Calculated properties

YGaN<sub>2</sub> (space group R-3m) (same cell size and shape as ScGaN<sub>2</sub>) was studied in TPSS, where its mean electron effective mass equals 0.37 electron masses.

LiGaC (space group P63/mmc) was studied in PBE+D3(BJ), where its mean electron effective mass equals 0.27 electron masses.

Within revPBE, α-quartz SiO2 (space group P3121) (+2.4% biaxial strain in the (0001) plane, other dimensions held) is found to have a mean electron effective mass of 0.52 electron masses. In the lab, SiO2 (amorphous) shows an electron mass of 0.5 m_e (film, tunnelling effective mass, thermally grown thin oxide, Fowler-Nordheim tunnelling).

Within PBE+D3(BJ)+SOC, an ultrathin sheet of InSe (biaxial in-plane strain ε = -0.75%) is found to have a mean electron effective mass of 0.18 electron masses.

In<sub>3</sub>GaTe<sub>4</sub> (space group I422) (ε<sub>biax</sub> = +4.5% in the (001) plane, all other strains zero) was studied in DFT (PBEsol), where its mean electron effective mass equals 0.31 electron masses.

Within r²SCAN+D4, KMgSb (space group P4/nmm) (-4.5% biaxial strain in the (110) plane) is found to have a mean electron effective mass of 0.29 electron masses.

Within DFT (PBE), Li2NbBiO6 (space group R3) is found to have a mean electron effective mass of 0.67 electron masses.

Within GFN1-xTB (tight binding), B<sub>4</sub>N<sub>3</sub>P (space group Cm) (biaxial ε<sub>∥</sub> = -0.75%, (001) plane) is found to have a mean electron effective mass of 1.72 electron masses.